r²SCAN run on lutetium magnesium chromium sulfide (LuMgCrS4) (space group #74) finished: max. atomic moment = 2.80 Bohr magnetons, μ_0M_s = 0.00 T, FM stabilisation energy against the most favourable competing order = -6 meV per magnetic atom
TASK run on BeCdSi2P4 (space group #82) finished: calculated band gap Eg = 2.03 eV
r²SCAN run on magnesium rhodium phosphide (MgRh2P) (space group #62), (110)-oriented surface finished: E_surf = 1.48 J/m^2
GGA-PBEsol run on Sc5Ge4 (space group Pnma), (001) surface (remark: perhaps lowered by a distortion) finished: E_surf = 1.53 J/m^2
r2SCAN+U run on iron chromium vanadium oxide (Fe3CrV4O16) (space group #5) finished: frequency of the lowest Γ-point optical mode = 73 cm-1
r²SCAN run on barium trimolybdate (space group #14), (100)-oriented surface finished: E_surf = 0.22 J/m^2
r2SCAN, from the optical spectrum run on ScMgMo intermetallic (space group #129) finished: ωp,intra = 3.98 eV
r2SCAN+U run on gadolinium copper tungsten oxide (GdCuW2O8) (space group #2) finished: theoretical density = 7.86 g cm⁻³, E_hull (compound itself excluded from the hull) = 11 meV atom⁻¹
HSE run on copper magnesium gallium sulfide (CuMg2GaS4) (space group #121) finished: magnetic moment = 0.00 μB per atom
r2SCAN+rVV10 run on Mg6Se5S (space group #12), (10-1)-oriented surface finished: E_surf = 0.53 J/m^2
r²SCAN run on molybdenum cobalt boride (Mo2CoB2) (space group #71), (011)-oriented surface, no spin finished: E_surf = 3.77 J/m^2
HSE run on CdAlSbTe (space group #31) finished: high-frequency relative permittivity = 8.55, frequency of the lowest Γ-point optical mode = 36 cm-1, highest optical phonon frequency for q → 0 including the nonanalytic term = 330 cm-1
r²SCAN run on barium neodymium manganese oxide (BaNd2Mn2O7) (space group #139) finished: V/N = 13.0 Å^3/atom
r2SCAN+U+rVV10 run on CoMoTeO6 (space group P21212) finished: magnetic moment = 0.00 μB per atom
r²SCAN run on sodium platinum germanide (Na3Pt4Ge4) (space group #217) finished: ΔEf = -0.55 eV atom⁻¹
r2SCAN+rVV10 run on ZnSe2 (space group P-421m) finished: bulk modulus K = 28 GPa